Computed values

DFT-r2SCAN gives amorphous In58Zn25Si17 oxide (remark: a learned potential made the glass) a zero-frequency dielectric constant of 13.330.